Calculated properties

wurtzite GaN, beryllium–phosphorus defect pair (Be_Ga–P_N), Cs geometry, charge q = 0
functional: DFT-r2SCAN
mean distance from Be to 3 N neighbours (for the defect's Be): 1.735 Å
net spin moment: 1 μB